Formula & System & Method & Remark & Mean length of the O-Co bonds to the surface [Å] & Mean Bader charge of a molecule's largest adsorbed fragment [e] & Change in the cell's dipole moment from the uninhibited surface (positive if its positive end points outward) [e Å] \\
\hline
Co native oxide surface model: wurtzite CoO(0001), 5.7 OH/nm², all bridging & full inhibitor layer of butylphosphonic acid (bound by BuPO3H2 → PC4H10O3* + H*), 2.8 molecules per nm² in a 1.40 nm² surface cell & r2SCAN+rVV10 & some protons have moved & 2.04 & -1.29 & 0.32 \\